Computed values

formula & symmetry & functional & result \\
\hline
CeRb₂S₆Y₂ & C2/m, no. 12 & r2SCAN+rVV10 & mean Bader basin volume (Rb) 28.5 Å³; mean Bader basin volume (Ce) 18.4 Å³; mean Bader basin volume (Y) 14.5 Å³; mean Bader basin volume (S) 34.3 Å³ \\
CSTa₂Te & P3m1, no. 156 & r2SCAN+rVV10 & band centre from the Fermi level (filled shells, Te 5p) -3.60 eV; electrons per atom (filled shells, S 3p) 4.5; band centre from the Fermi level (filled shells, S 3p) -3.83 eV \\
Ga₂GeRh₂ & P-3m1, no. 164 & r2SCAN meta-GGA & mean interband ε2 from 800 to 2500 nm 13 \\
Cs₂H₆HgZn₂ & P-1, no. 2 & r2SCAN meta-GGA & electron effective mass 0.69 m_e \\
ordered Ti₂Sn₀.₅Si₀.₅C & P-6m2, no. 187 & r2SCAN meta-GGA & permittivity at 633 nm (ε1) 6.6; permittivity at 633 nm (ε2) 17 \\
GaLaSn & P3m1, no. 156 & r2SCAN meta-GGA & interband ε2 (0.5 eV) 22; interband ε2 (0.75 eV) 48; interband ε2 (1 eV) 36; interband ε2 (1.25 eV) 29; interband ε2 (1.5 eV) 22; interband ε2 (2 eV) 19 \\
Ca₂O₄Ru & Cmce, no. 64 & r2SCAN meta-GGA & states at the Fermi level 0.18 per eV per atom \\
SSnY₂ & R3m, no. 160 & r2SCAN meta-GGA & volume 24.9 Å³/atom \\
Sr2MgNbO6 & Fm-3m & r2SCAN meta-GGA & magnetisation 0.091 T; spin polarisation at Fermi level -92 % \\
Ga₂Ni₃Zn & P4/mmm, no. 123 & r2SCAN meta-GGA & mean Bader basin volume (Ni) 12.0 Å³; mean Bader basin volume (Zn) 11.4 Å³; mean Bader basin volume (Ga) 11.7 Å³ \\
HO₁₂P₃Sr₅ & P6₃/m, no. 176 & r2SCAN meta-GGA & electron effective mass 1.80 m_e \\
NbS₈W₃ & Pmm2, no. 25 & r2SCAN+rVV10 & interband ε2 (3 eV) 12; interband ε2 (5 eV) 12 \\